First-principles data

With TASK, we obtain for an N dangling bond (backed by two Si) with added H near the interface of SiO2 on Si3N4 (model 2) (1.2 Å into the amorphous Si3N4 from interface 2) (remark: one site in one model; one charge is only metastable; a lower structure may be missing; the same calculation in HSE06 missed its lab check) a (+2/0) charge transition level above the a-Si3N4 VBM of -1.39 eV and a (+1/0) charge transition level above the a-Si3N4 VBM of -2.69 eV.